DFT results

GaN, substitutional Os impurity at the Ga site, charge +3, spin 1, about C3v symmetry, nucleus: N with 1 Os at 1.86 Å and 3 Ga at 2.07 to 2.09 Å, 1.86 Å from the atom with the most spin, mean of 3 alike | HSE06 hybrid DFT | principal component of A(¹⁴N) with the smallest absolute value: 1.96 MHz | ¹⁴N HFC principal value Aii (second largest in magnitude): 3.24 MHz | A(¹⁴N) principal value (largest in magnitude): -3.94 MHz | core contribution to A_iso(¹⁴N): -3.05 MHz
BN (F-43m), Co on B's site, charge +1, spin 1/2, about Cs symmetry, nucleus: N with 3 B at 1.52 to 1.56 Å and 1 Co at 1.74 Å, 1.74 Å from the atom with the most spin | HSE06 hybrid DFT | principal component of A(¹⁴N) with the smallest absolute value: 2.12 MHz | ¹⁴N HFC principal value Aii (second largest in magnitude): 3.15 MHz | A(¹⁴N) principal value (largest in magnitude): 27.0 MHz | core contribution to A_iso(¹⁴N): -6.67 MHz
AlN, complex formed by a N vacancy defect and a substitutional Hf impurity at the Al site, charge 0, spin 1, about Cs symmetry, nucleus: N with 4 Al at 1.90 to 1.93 Å and 1 Hf at 2.90 Å, 2.9 Å from the atom with the most spin | HSE06 hybrid DFT | principal component of A(¹⁴N) with the smallest absolute value: 9.56 MHz | ¹⁴N HFC principal value Aii (second largest in magnitude): 9.91 MHz | A(¹⁴N) principal value (largest in magnitude): 13.0 MHz | core contribution to A_iso(¹⁴N): -1.04 MHz
β-Si3N4 (P63/m), C on Si's site next to Hf on Si's site, charge +1, spin 1/2, about C1 symmetry, nucleus: N with 3 Si at 1.74 to 1.75 Å, 2.89 Å from the atom with the most spin | HSE06 hybrid DFT | principal component of A(¹⁴N) with the smallest absolute value: 1.52 MHz | ¹⁴N HFC principal value Aii (second largest in magnitude): 1.53 MHz | A(¹⁴N) principal value (largest in magnitude): 9.74 MHz | core contribution to A_iso(¹⁴N): -2.55 MHz
monoclinic ZrO2 (P21/c), complex formed by a substitutional N impurity at the O site and a substitutional Al impurity at the Zr site, charge -1, spin 1/2, on the O site with 3 Zr at a mean 2.09 Å, about C1 symmetry, nucleus: N with 1 Al at 2.00 Å and 2 Zr at 2.20 to 2.22 Å, part of the defect and with the most spin | HSE06 hybrid DFT (remark: this charge is never the stable one) | principal component of A(¹⁴N) with the smallest absolute value: -17.3 MHz | ¹⁴N HFC principal value Aii (second largest in magnitude): -17.8 MHz | A(¹⁴N) principal value (largest in magnitude): 94.5 MHz | core contribution to A_iso(¹⁴N): -38.0 MHz
HfZrO4 (Pc), complex formed by a substitutional W impurity at the Hf site and a substitutional N impurity at the O site, polar orthorhombic phase, Hf and Zr in alternate (001) planes, charge -1, spin 1, on the O site with 2 Hf and 2 Zr at a mean 2.19 Å, about C1 symmetry, nucleus: N with 1 W at 2.05 Å, 2 Zr at 2.09 to 2.18 Å and 1 Hf at 2.19 Å, part of the defect, 2.05 Å from the atom with the most spin | HSE06 hybrid DFT | principal component of A(¹⁴N) with the smallest absolute value: 0.23 MHz | ¹⁴N HFC principal value Aii (second largest in magnitude): -1.58 MHz | A(¹⁴N) principal value (largest in magnitude): -3.87 MHz | core contribution to A_iso(¹⁴N): -0.90 MHz
Si2N2O (Cmc21), Co on Si's site, charge 0, spin 5/2, about C1 symmetry, nucleus: N with 2 Si at 1.70 to 1.71 Å and 1 Co at 1.83 Å, 1.83 Å from the atom with the most spin | HSE06 hybrid DFT | principal component of A(¹⁴N) with the smallest absolute value: 5.58 MHz | ¹⁴N HFC principal value Aii (second largest in magnitude): 10.6 MHz | A(¹⁴N) principal value (largest in magnitude): 11.7 MHz | core contribution to A_iso(¹⁴N): -3.62 MHz
wurtzite ZnO (P63mc), In on Zn's site next to N on O's site, charge +1, spin 1/2, about C1 symmetry, nucleus: N with 3 Zn at 1.98 to 2.12 Å and 1 In at 2.07 Å, part of the defect and with the most spin | HSE06 hybrid DFT | principal component of A(¹⁴N) with the smallest absolute value: -13.1 MHz | ¹⁴N HFC principal value Aii (second largest in magnitude): -13.8 MHz | A(¹⁴N) principal value (largest in magnitude): 83.0 MHz | core contribution to A_iso(¹⁴N): -33.2 MHz